## K3Rb3Te2F2 (space group #69)
TASK results
hole mass (harmonic mean over directions): 0.943 m_e

## Zn3Hg2CdS6 (space group #156)
TM results
hole mass (harmonic mean over directions): 0.290 m_e

## MoY2O6 (space group #121)
vdW-DF-cx results
hole mass (harmonic mean over directions): 2.551 m_e

## AuNaS (space group #63)
r2SCAN+D4 results
hole mass (harmonic mean over directions): 0.796 m_e

## Ga2CuLiSe2S2 (space group #5)
rMS-RPBEl results
hole mass (harmonic mean over directions): 0.750 m_e

## Be2TeS (space group P2/m)
PBEsol+D3(BJ) results
hole mass (harmonic mean over directions): 0.356 m_e
shear modulus (Hill average): 24.68 GPa
Young's modulus (Hill average): 61.90 GPa
highest zone-centre vibration of the computed cell: 622.2 cm⁻¹
energy of mixing from BeTe and BeS in the R-3m structure: 33.42 meV/atom
Poisson's ratio (Hill average): 0.254

## GaInBaTe4 (space group #111)
DFT (r2SCAN) results
hole mass (harmonic mean over directions): 0.701 m_e

## Mg3Zn2Se5 (space group C2/m)
DFT (r2SCAN) results
hole mass (harmonic mean over directions): 0.439 m_e

## Pd2MnO6 (space group #162)
DFT-PBEsol results
hole mass (harmonic mean over directions): 3.235 m_e
largest spin moment on one atom: 2.880 μB

## ZnCd2Mg3Se6 (space group #115)
DFT (r2SCAN) results
hole mass (harmonic mean over directions): 0.436 m_e

## Sc2In2BN5 (space group R3m)
DFT (r2SCAN) results
hole mass (harmonic mean over directions): 0.808 m_e

## AlAuSe2 (space group #49)
vdW-DF3-opt1 results
remark: doubtful
hole mass (harmonic mean over directions): 0.316 m_e

## ZnCu2SiSe2Te2 (space group #5)
DFT (r2SCAN) results
hole mass (harmonic mean over directions): 0.268 m_e

## Al4InAsPSb3 (space group #8)
DFT (r2SCAN) results
remark: doubtful
hole mass (harmonic mean over directions): 0.223 m_e

## Al2ZnO4 (space group #63)
DFT-PBEsol results
hole mass (harmonic mean over directions): 1.412 m_e
shear modulus (Hill average): 71.85 GPa
Young's modulus (Hill average): 193.9 GPa
Poisson's ratio (Hill average): 0.350
longitudinal speed of sound in a polycrystal: 7.875 km/s
experiment: Al2ZnO4 (gahnite, Fd-3m): shear modulus = 95.1 GPa (Voigt-Reuss-Hill average, Brillouin scattering); Al2ZnO4 (spinel, Fd-3m): Young's modulus = 242 GPa (ceramic, fully dense)

## Na2AcScSe4 (space group P2/m)
mTASK results
hole mass (harmonic mean over directions): 0.651 m_e

## Al3PAs2 (space group Imm2)
DFT-PBEsol results
hole mass (harmonic mean over directions): 0.271 m_e
shear modulus (Hill average): 41.47 GPa
Young's modulus (Hill average): 105.5 GPa
Poisson's ratio (Hill average): 0.272
Vickers hardness (empirical estimate): 6.262 GPa

## PbSi6C7 (space group #119)
DFT (r2SCAN) results
hole mass (harmonic mean over directions): 0.811 m_e

## Ge4SSe2Te (space group #12)
hybrid DFT (HSE06) results
remark: doubtful
hole mass (harmonic mean over directions): 0.047 m_e

## Zn2HgMgSe4 (space group #115)
GLLB-SC results
hole mass (harmonic mean over directions): 0.311 m_e

## Cd4SbAsBr2 (space group #82)
DFT (r2SCAN) results
hole mass (harmonic mean over directions): 0.875 m_e

## AlYN2 (space group #156)
DFT-PBEsol results
hole mass (harmonic mean over directions): 1.895 m_e
shear modulus (Hill average): 42.50 GPa
Young's modulus (Hill average): 115.7 GPa
elastic constant C11: 199.9 GPa
elastic constant C12: 92.67 GPa

## La4N2Te3 (space group #15)
DFT-PBEsol results
remark: doubtful
hole mass (harmonic mean over directions): 0.892 m_e

## K2RbP (space group #225)
TASK results
remark: doubtful
hole mass (harmonic mean over directions): 1.611 m_e

## KInO2 (space group P63/mmc)
r2SCAN+D3(BJ)-ATM results
remark: doubtful
hole mass (harmonic mean over directions): 1.732 m_e

## Rb2YH5 (space group I4mm)
HISS results
remark: doubtful
hole mass (harmonic mean over directions): 3.897 m_e

## Ba2AgAsO6 (space group I4/m)
N12 results
hole mass (harmonic mean over directions): 3.019 m_e

## Ca4PTe2Cl (space group I4/mmm)
BLYP results
remark: doubtful
hole mass (harmonic mean over directions): 0.848 m_e

## AlInSrTe2Se2 (space group #30)
TASK results
hole mass (harmonic mean over directions): 0.884 m_e

## Mg4As2O (space group #139)
TPSS results
remark: doubtful
hole mass (harmonic mean over directions): 0.371 m_e

## ScYSb2O8 (space group #119)
DFT (r2SCAN) results
hole mass (harmonic mean over directions): 1.733 m_e
highest zone-centre vibration of the computed cell: 850.8 cm⁻¹

## ZrHfSi4C6 (space group #8)
DFT-PBEsol results
hole mass (harmonic mean over directions): 0.862 m_e
shear modulus (Hill average): 63.13 GPa
Young's modulus (Hill average): 170.4 GPa
highest zone-centre vibration of the computed cell: 790.1 cm⁻¹
energy of mixing from HfSi2C3 and ZrSi2C3 in the Imm2 structure: 0.354 meV/atom
Poisson's ratio (Hill average): 0.349